Calculated properties

PET-OMAD-S+D3(BJ) (machine-learned potential) predicts that the (110) surface plane of ordered Ga₀.₅Al₀.₅Sb in I4̄2d (13.0 Å film) has a surface energy of 0.8 J/m². r2SCAN gives the (010) surface plane of SrWO₄ (strontium tungstate) in P2/c (11.6 Å film) (remark: doubtful: it includes the strain energy of another functional's geometry) a surface energy of 0.5 J/m². LDA gives the (100) surface plane of LaAu₂GaSn in P4/nmm (4.5 Å film) (remark: doubtful: it includes the strain energy of another functional's geometry) a surface energy of 1.1 J/m². SevenNet-l3i5 (machine-learned potential) predicts that the (112̄0) surface plane of GdPtP in P6̄m2 (4.1 Å film) has a surface energy of 1.2 J/m². SCAN+rVV10 gives the (100) surface plane of Zr₂Rh₂Ag in P4/mbm (3.7 Å film) (remark: doubtful: it includes the strain energy of another functional's geometry) a surface energy of 2.1 J/m². HSEsol predicts that the (0001) surface plane of Pd (palladium) in R3̄m (13.6 Å film) (remark: doubtful: it includes the strain energy of another functional's geometry) has a surface energy of 1.5 J/m². In experiments on Pd (fcc, Fm-3m), the mean surface energy is 2.1 J/m². PBEsol gives the (100) surface plane of Pt₄Pd₃ in Immm (4.1 Å film) a surface energy of 2.3 J/m². PBEsol predicts that the (010) surface of Cu2HgSiSeTe3 in Cm (12.8 Å film) (remark: doubtful: the cells may differ in a second way, such as a distortion that only some of them made, so their differences needn't come from the stated change) has a surface energy of 0.5 J/m². LDA predicts that the (100) surface plane of ordered PbSe₀.₅Te₀.₅ in I4₁/amd (9.4 Å film) (remark: doubtful: it includes the strain energy of another functional's geometry) has a surface energy of 0.3 J/m². HISS predicts that the (101̄0) surface plane of PtNi₃ in R3̄m (6.0 Å film) (remark: doubtful: it includes the strain energy of another functional's geometry) has a surface energy of 1.7 J/m². TM gives the (10-11) surface of Hf2Zr3N4 in P-3m1 (10.9 Å film) (remark: doubtful: it includes the strain energy of another functional's geometry) a surface energy of 2.5 J/m². PET-OMAD-S (machine-learned potential) predicts that the (112̄0) surface plane of Y₅N in R3̄m (6.9 Å film) has a surface energy of 1.0 J/m². r²SCAN+rVV10 predicts that the (010) surface of CoPS in P21/c (13.4 Å film) has a surface energy of 1.8 J/m². PET-MAD-S 1.6 (machine-learned potential) predicts that the (101̄0) surface plane of SrCaGe in P6̄2m (6.9 Å film) has a surface energy of 0.8 J/m². SOGGA predicts that the (11-20) surface of Ti3Pt2NiGe3 in P3m1 (8.2 Å film) (remark: doubtful: it includes the strain energy of another functional's geometry) has a surface energy of 2.3 J/m². PET-OMat-S (machine-learned potential) predicts that the (001) surface plane of Ba₅P₄ in Cmce (16.7 Å film) has a surface energy of 0.3 J/m².